When Zn diffusion along the [1-210] symmetric tilt boundary with a (10-11) boundary plane in hcp Ru is calculated with RPBE (remark: the same calculation in r2SCAN missed its lab check), the activation energy including any defect formation (along [1-210]) is 3.53 eV, the activation energy including any defect formation (along [10-1-2]) is 4.14 eV, the activation energy in the easiest direction minus the bulk's is -0.88 eV and the activation energy in the easiest direction minus the bulk's, plus the segregation energy is -1.35 eV.
When Zr diffusion along the Σ3(112)[1-10] symmetric tilt GB in fcc Cu is calculated with GGA-PBEsol (remark: the same calculation in r2SCAN missed its lab check), the activation energy including any defect formation (along [1-10]) is 1.19 eV, the activation energy including any defect formation (along [11-1]) is 1.82 eV, the activation energy in the easiest direction minus the bulk's is -0.48 eV and the activation energy in the easiest direction minus the bulk's, plus the segregation energy is -1.13 eV.
We ran GGA-PBEsol on Sn GB diffusion in bcc Mo (along the Σ3(111)[1-10] STGB) (remark: the same calculation in r2SCAN missed its lab check) and found that its activation energy including any defect formation (along [1-10]) is 1.85 eV, its activation energy including any defect formation (along [11-2]) is 1.85 eV, its activation energy in the easiest direction minus the bulk's is -2.14 eV and its activation energy in the easiest direction minus the bulk's, plus the segregation energy is -3.12 eV.
We ran r2SCAN meta-GGA on Ta diffusion along the Σ3(112)[1-10] symmetric tilt GB in fcc Rh (remark: this method missed its lab check) and found that its activation energy including any defect formation (along [1-10]) is 2.65 eV, its activation energy including any defect formation (along [11-1]) is 2.81 eV, its activation energy in the easiest direction minus the bulk's is -1.07 eV and its activation energy in the easiest direction minus the bulk's, plus the segregation energy is -1.17 eV.